## WS3 (tungsten trisulphide) [P6/mmm], pressurized to 4 GPa
PBEsol results
relative volume variation: -4.718 %

## K3NaCr2O8 [P-3m1], at 4.5 GPa
r²SCAN results
relative volume variation: -9.459 %

## Sr2HfTiO6 [P4/mmm], pressurized to 9 GPa
PBEsol results
relative volume variation: -4.437 %

## LaLuO3 (lanthanum lutetium oxide) [P3m1], pressurized to 4 GPa
PBE results
relative volume variation: -3.122 %

## Cs2NaLaCl6 (cesium sodium lanthanum chloride) [P4/mmm], pressurized to 2 GPa
r²SCAN results
relative volume variation: -7.730 %

## Ba2TiSnO6 [P4/mmm], at 3 GPa
PBE results
relative volume variation: -1.917 %

## TaSe2 (tantalum diselenide) [P6_3/mmc], pressurized to 2 GPa
PBE+D3(BJ) results
relative volume variation: -3.877 %

## α-cristobalite SiO2 [P41212], at 1.5 GPa
PBEsol results
relative volume variation: -9.713 %

## 2H-WSe2 [P63/mmc], at 1.5 GPa
PBE+D3(BJ) results
relative volume variation: -2.626 %

## V2O5 (vanadium(V) oxide) [I4/mmm], pressurized to 16 GPa
PBEsol results
relative volume variation: -10.44 %

## Hf2ZrMoN4 [P4mm], at 4 GPa
r²SCAN results
relative volume variation: -1.474 %

## BeCdSi2P4 [I-4], at 16 GPa
PBE results
relative volume variation: -13.30 %

## SrZr3O6 [R32], at 10 GPa
PBEsol results
relative volume variation: -5.682 %

## Ba2SbNbTe6 [P-3m1], pressurized to 1 GPa
PBEsol results
relative volume variation: -3.490 %

## PbGe7 [P3m1], at 3 GPa
PBEsol results
relative volume variation: -4.546 %

## ZrSi3O8 [R3m], pressurized to 1 GPa
PBE results
relative volume variation: -0.849 %

## ordered Ga0.75Al0.25As [P3m1], pressurized to 1 GPa
PBE results
relative volume variation: -1.502 %

## ScFe5 [P6/mmm], pressurized to 4 GPa
PBE results
relative volume variation: -2.648 %

## La2ScAlO6 [P4/mmm], pressurized to 4 GPa
PBE results
relative volume variation: -2.173 %

## LaYCr2O6 [R3], at 2.5 GPa
PBE results
relative volume variation: -1.557 %

## Bi2O2Se (bismuth oxyselenide) [I4/mmm], pressurized to 1.5 GPa
PBE results
relative volume variation: -1.880 %

## KCo2Zn9 [P6/mmm], pressurized to 3 GPa
r²SCAN results
remark: doubtful: the cell's symmetry or starting geometry may have kept it from a lower structure
relative volume variation: -5.484 %

## W6ZnSiSe6 [P-6], at 9 GPa
PBE results
relative volume variation: -13.19 %

## Ti2CN [P4/mmm], pressurized to 2 GPa
PBEsol results
relative volume variation: -0.692 %

## LuNbO2Se2 [P-4m2], pressurized to 2 GPa
LDA results
relative volume variation: -3.025 %

## Ba2FeTaO6 (barium iron tantalate) [P4/mmm], pressurized to 12 GPa
PBEsol results
relative volume variation: -7.517 %

## FeCoNi [I4mm], pressurized to 8 GPa
PBE results
relative volume variation: -3.813 %

## MoReS2Se2 [P3m1], pressurized to 1.5 GPa
PBE+D3(BJ) results
relative volume variation: -2.491 %

## NaInTe2 [I4/mcm], pressurized to 1 GPa
r²SCAN results
relative volume variation: -4.084 %

## ordered ZnS0.5Se0.5 [R3m], pressurized to 3 GPa
PBEsol results
relative volume variation: -3.743 %

## HfZrSnS6 [P3m1], pressurized to 8 GPa
PBE results
relative volume variation: -9.188 %

## matlockite (PbFCl) [P4/nmm], at 2 GPa
PBEsol results
relative volume variation: -3.100 %